First-principles data

r2SCAN + a Boltzmann size-effect model gives YCoGe$_2$ (space group No. 63) ((111) surface orientation, [10-1] transport direction, no grain boundaries, purely diffuse surface scattering) (remark: not checked against measurements; its bulk resistivity comes from a calculation that missed its lab check) a thin-film resistivity at 295 K and 5 nm thickness of 26.1 μΩ-cm, a thin-film resistivity at 295 K and 10 nm thickness of 20.7 μΩ-cm and a thin-film resistivity at 295 K and 20 nm thickness of 18.0 μΩ-cm. DFT-LDA predicts that Li/Si co-substituted wurtzite GaN with cation-site fractions of 4.17% Li and 8.33% Si (fully relaxed, one Ga$_{42}$Si$_4$Li$_2$N$_{48}$ SQS, uniform switching through the layered hexagonal (P6_3/mmc) structure) (remark: the same calculation in r2SCAN+rVV10 missed its lab check; real films switch at far lower fields) has a theoretical intrinsic coercivity from the steepest slope of the polarization-reversal path, forward of 41.8 MV/cm and an intrinsic coercive field from max. dE/dP along the path, backward switching of 43.0 MV/cm. B2GP-PLYP-D3(BJ)//ωB97X-D3(BJ) predicts that the gas-phase ion-pair formation e⁻ + LaH(OEt)2 → La(OEt)2⁺ + H⁻ + e⁻ (remark: not checked against measurements) has a thermodynamic threshold (T = 0 K) of 6.89 eV. PBE0-D3(BJ)//ωB97X-D3(BJ) predicts that the gas-phase dissociative electron attachment e⁻ + Zr(OMe)4(NCMe) → Zr(OMe)3(NCMe)⁻ + OCH3 (NCMe: acetonitrile) (remark: not checked against measurements) has a thermodynamic threshold (T = 0 K) of 2.41 eV. DD-PBE0 on HSE06 geometries gives the tungsten-strontium pair ($\mathrm{W_{Hf}}$–$\mathrm{Sr_{Hf}}$) in hafnium zirconate (HfZrO$_4$) (space group No. 7) (polar orthorhombic phase, Hf and Zr in alternate (001) planes, charge +1, spin 1/2, about C1 symmetry, nucleus: O with 2 Hf at 2.02 to 2.15 Å and 1 Zr at 2.16 Å, 4.56 Å from the atom with the most spin) (remark: this charge is never the stable one) an isotropic hyperfine interaction with the oxygen-17 nucleus of -2.95 MHz, an electron–nuclear dipolar coupling constant T for ¹⁷O (A∥ = A$_{iso}$ + 2T) of -3.32 MHz, a C$_Q$(¹⁷O) of 1.51 MHz and a Voronoi spin population of the atom of 0.018 electrons. ωB97M-V//r2SCAN+rVV10 gives the reaction Ba* + 2 F* + 2 HCOOH(g) → Ba vacancy + Ba(HCOO)2(g) + 2 HF(g) at a top Ba atom (originally bonded to 7 F) on BaF$_2$ (111) surface (A = 1.48 nm² per surface cell) (remark: r2SCAN+rVV10 missed its lab check on which materials etch) an overall reaction energy, normalized per atom removed of 5.67 eV. DFT (r2SCAN) gives a Ga atom (bonded to 3 O and 1 H; to 4 O without the defect; 1.77 Å from the defect) at an O vacancy holding one H (charge +1; as H on metal; the missing O was bonded to 3 Ga; nearest metals Ga at 1.8 Å, Ga at 2.0 Å, Ga at 2.5 Å, Ga at 3.4 Å and In at 3.6 Å) in amorphous In-Ga-Zn oxide (In:Ga:Zn = 1:4:1) (remark: not checked against measurements; a learned potential made the glass; without the cell's charged background, about 0.2 eV higher per unit of positive charge; with the core hole its sign may differ) a Ga 1s binding energy shift in the initial-state approximation, relative to the Ga mean in the pristine film of 0.56 eV and a Ga 1s BE shift (initial state only, same atom, defective minus pristine) of 0.68 eV. DFT-LDA predicts that aluminum-substituted ZrO$_2$ in the ferroelectric o-phase (Pca21) with a cation doping level of 6.25%, a compensating vacancy concentration of 1.56% of O sites and sequential dopant filling of adjacent (001) cation layers (no applied stress, Zr$_{30}$Al$_2$O$_{63}$ model cell, single-domain crystal, axis convention: 1 the longest axis, 3 parallel to P on the fluorite-referenced branch) (remark: not checked against measurements) has a piezoelectric modulus e$_{33}$ of -1.56 C m⁻², a piezoelectric modulus e$_{31}$ of -1.19 C m⁻², a piezoelectric modulus e$_{32}$ of -1.58 C m⁻², a piezoelectric modulus e$_{15}$ of -0.14 C m⁻² and a piezoelectric modulus e$_{24}$ of 0.81 C m⁻². HSE06 ΔSCF on r2SCAN geometries predicts that an O atom (neighbours Ga at 1.87 Å (which has 4 O), Ga at 1.94 Å (5 O), In at 2.29 Å (6 O)) in amorphous multicomponent oxide with In, Ga and Zn cations in a mole ratio of 2:3:1 (non-defective cell, melt-quench realization 5) (remark: not checked against measurements; a learned potential made the glass) has an oxygen 1s core-level binding energy minus its mean value in the film without defects of -0.22 eV. DFT (r2SCAN) gives an H atom (of a hydroxyl; nearest O at 0.994 and 1.67 Å; its O has In at 2.20 Å (which has 5 O), In at 2.20 Å (6 O), Ga at 2.29 Å (5 O)) at interstitial H (charge -1; as a hydroxyl; nearest metals In at 2.6 Å, In at 2.6 Å, Ga at 2.7 Å, Ga at 2.8 Å and Ga at 3.0 Å) in amorphous multicomponent oxide with In, Ga and Zn cations in a mole ratio of 1:2:1 (remark: such values missed their lab check, which had only other elements; a learned potential made the glass; metals trap two of the electrons, and in HSE06 such forms are almost never as stable as charge +1; includes a lasting rearrangement of the glass) a ²H C_Q of 0.205 MHz and an asymmetry η$_Q$ of the quadrupole coupling tensor of 0.08. PBEsol on HSE06 geometries predicts that the carbon-carbon pair ($\mathrm{C_{N}}$–$\mathrm{C_{N}}$) in w-aluminium nitride (charge -1, spin 1/2, about Cs symmetry, nucleus: C with 4 Al at 1.91 to 1.97 Å, part of the defect and with the most spin) has an isotropic ¹³C hyperfine coupling constant of 31.4 MHz, an axial component b of the carbon-13 hyperfine tensor (A∥ = a + 2b) of 32.6 MHz and a Voronoi spin population of the atom of 0.351 electrons. DFT (r2SCAN) gives polar orthorhombic (Pca21) Hf0.5Zr0.5O2 with Y on 12.5% of the cation sites and Mo on 6.25% of the cation sites (stress-free, one quasi-random Hf13Zr13Y4Mo2O64 cell) (remark: not checked against measurements) a cell length a of 5.312 Å, a lattice constant b of 5.087 Å and a unit-cell dimension along the c axis of 5.110 Å.